{"compound": "Cr2PdAu8", "space_group": "Immm", "method": "r2SCAN", "Pd–Au nearest-neighbor distance [Å]": 2.71, "Cr–Au nearest-neighbor distance [Å]": 2.73, "shortest Au–Au bond length [Å]": 2.84}
{"compound": "tin bismuth phosphide SnBiP2", "space_group": "R-3m, #166", "method": "r2SCAN", "T_vis of a 10 nm film [%]": 7, "width of the hyperbolic frequency range [eV]": 0.00, "mean imaginary dielectric constant ε₂ due to interband transitions at wavelengths of 800 to 2500 nm": 50}
{"compound": "sodium lithium iridium chloride NaLiIrCl6", "space_group": "P-31c, #163", "method": "r2SCAN", "V_zz(Na) [×10²¹ V/m²]": -0.22, "asymmetry parameter of the electric field gradient at Na": 0.00, "modulus of the sodium nuclear quadrupole coupling e²Qq/h [MHz]": 0.560, "highest pure quadrupole resonance frequency of sodium [MHz]": 0.280, "V_zz(Li) [×10²¹ V/m²]": 0.02, "V_zz(Cl) [×10²¹ V/m²]": 20.8}
{"compound": "Mn2TiGa intermetallic", "space_group": "Fm-3m, #225", "method": "r2SCAN", "real relative permittivity (n² − k²) at 633 nm": -2.8, "ε_2 at 633 nm": 17}